DFT results

At the r2SCAN on HSE06 geometries level, Li on Ga's site next to Zn on Ga's site in β-Ga2O3 [C2/m] (charge 0, spin 1/2, on the Ga site with 4 O at a mean 1.84 Å and the Ga site with 4 O at a mean 1.84 Å, about C1 symmetry, nucleus: Ga with 6 O at 1.94 to 2.09 Å, 1.98 Å from the atom with the most spin) shows a ⁶⁹Ga nuclear quadrupole coupling eQV_zz/h of 11.6 MHz and a net unpaired spin inside the atomic Voronoi polyhedron of -0.005 electrons.
According to r2SCAN on HSE06 geometries, the Si(Ga)–Cd(Ga) pair in wurtzite gallium nitride [P63mc] (charge +1, spin 1/2, about C1 symmetry, nucleus: Ga with 4 N at 1.93 to 1.95 Å, 1.95 Å from the atom with the most spin, the lower in isotropic coupling's size of 2 such) has a ⁶⁹Ga nuclear quadrupole coupling eQV_zz/h of 12.0 MHz and a net unpaired spin inside the atomic Voronoi polyhedron of -0.005 electrons.